DFT results

LDA predicts that the (11-20) surface of GaAlPSb (R3m) (8.2 Å film) has a valence band maximum below the vacuum level of 5.15 eV. PBEsol gives the 3C-SiC (110) surface (No. 216) (9.2 Å film, hydrogen-capped) a valence band maximum below the vacuum level of 5.09 eV. r2SCAN gives the Ga₂Al₃As₄Sb (112̄0) surface (No. 160) (4.1 Å film) a valence band maximum below the vacuum level of 5.59 eV. r2SCAN gives the LaSO (110) surface (No. 64) (8.0 Å film) a valence band maximum below the vacuum level of 3.93 eV.